DFT results

When ThSnTe₃ (P2₁/m) is calculated with MS1, the hole mass (harmonic mean over directions) is 0.186 m_e. We ran HLE16 on C₄H₅N₃O₅ (P1̄) (remark: doubtful) and found that its hole mass (harmonic mean over directions) is 5.067 m_e. We ran mBJ on C₁₀H₁₄O₄Pt (P1̄) (under an applied pressure of 6 GPa) (remark: doubtful) and found that its hole mass (harmonic mean over directions) is 1.681 m_e. We ran LDA+SOC on NaNbS₂ (P6̄m2) (-3% equibiaxial strain in (0001), other strain components zero) (remark: doubtful) and found that its hole mass (harmonic mean over directions) is 0.553 m_e. We ran GLLB-SC on lead bromochloride (Cmmm) (in the CaBrCl lattice) and found that its hole mass (harmonic mean over directions) is 0.819 m_e. When Cd₃HgSe₄ (Pmm2) is calculated with mTASK, the hole mass (harmonic mean over directions) is 0.270 m_e. We ran TASK on K2CO3 (P21/m) (remark: doubtful) and found that its hole mass (harmonic mean over directions) is 5.935 m_e. When In₅GaAlN₇ (R3m) (uniaxial [0001] strain of -0.5%) is calculated with r²SCAN (remark: doubtful), the hole mass (harmonic mean over directions) is 0.688 m_e. When C5H3I2N (Fmm2) is calculated with PBEsol+D3(BJ), the hole mass (harmonic mean over directions) is 0.833 m_e. When carbon diselenide (P4₂/mnm) is calculated with r2SCAN+D3(BJ) (remark: doubtful), the hole mass (harmonic mean over directions) is 1.782 m_e. We ran r²SCAN on Ba₃CaPb₂O₈ (P3̄m1) and found that its hole mass (harmonic mean over directions) is 1.135 m_e. We ran SCAN on LuAgS₂ (I4₁md) and found that its hole mass (harmonic mean over directions) is 0.574 m_e.